First-principles data

formula & space group & case & method & remark & result & experimental value \\
\hline
orthorhombic Cu2CdAlTe4 & Fmm2 & - & LDA & - & DOS near E_F (about ±0.4 eV) 0.505 states/eV per atom & - \\
monoclinic Hf2Nb3C2N3 & C2/m & (100) facet, 9.2 Å film & r²SCAN & - & E_vac − E_F 4.5 eV & - \\
monoclinic Sc4TiO4Se4 & C2/m & (001) facet, 16.2 Å film & AM05 & - & DOS near E_F (about ±0.2 eV) 0.084 states/eV per atom & - \\
orthorhombic BaLaCuS2Se & Cmcm & Cl at the Se position (Cl_Se), 1 in 6 & r2SCAN+D3(BJ)-ATM & - & substitution energy 0.3 eV & - \\
ScAuAgGa & - & slab cut parallel to the (110) plane, about 9 Å thick, with Li for the outermost Ag & HSE06 & - & E_vac − E_F 3.0 eV & - \\
tetragonal Fe2Pt & I41/amd & (001) facet, 16.9 Å film & PBEsol & - & surface energy γ 2.2 J m-2 & - \\
tetragonal ZrPd3 & I4/mmm & (100) facet, 7.9 Å film & r2SCAN+rVV10 & doubtful: it includes the strain energy of another functional's geometry & surface energy γ 2.3 J m-2 & - \\
tetragonal manganese aluminum & P4/mmm & - & LDA & - & DOS near E_F (about ±0.2 eV) 0.552 states/eV per atom; average electron speed at the Fermi level 4.640 10⁵ m/s; spin polarization near the Fermi level -43.44 %; largest local magnetic moment (spin contribution) 2.486 Bohr magnetons & MnAl (τ, P4/mmm): ordered moment = 1.94 μB (for Mn) \\
A15 V3Pt & - & Pd at the vanadium position (Pd_V), 1 in 24 & r²SCAN & - & DOS near E_F (about ±0.4 eV) 1.080 states/eV per atom & - \\
rhombohedral LaBiRu2O6 & R3 & - & LDA & doubtful: the average over energy may be far from the value at the Fermi level itself, and can even change the other way & DOS near E_F (about ±0.4 eV) 0.739 states/eV per atom & - \\
TaNi2P2 & - & slab cut parallel to the (11-20) plane, about 15 Å thick (on the ordered crystal's own axes), with Ru for the outermost Ni & r²SCAN & - & DOS near E_F (about ±0.2 eV) 0.527 states/eV per atom & - \\
Ta3MoAs4P4 & Cm & neutral As vacancy (site 2 of 4), 36-atom cell & r²SCAN & - & average outward breathing displacement of the defect's nearest neighbours -0.039 angstrom; greatest distance moved by any host atom 0.249 angstrom & - \\
MgRhZn & - & (001) film, about 14 Å thick (on the ordered crystal's own axes), with Ag for the outermost Mg & r²SCAN & - & calculated band gap E_g 0.0 eV & - \\
rock-salt indium arsenide & - & Ru at the In position (Ru_In), 1 in 16 & r²SCAN & - & a-axis lattice constant 5.664 angstrom; average nearest-neighbor distance at the 6-coordinate dopant site 2.502 angstrom; lattice volume change on a per-atom basis -1.082 % & - \\
HNiOCl & R3m & (010) surface, 6.5 Å film & HISS & - & magnetic moment 0.5 μB/atom & - \\
cubic Cr6AlGe & Pm-3 & - & WC & - & DOS near E_F (about ±0.4 eV) 0.699 states/eV per atom & - \\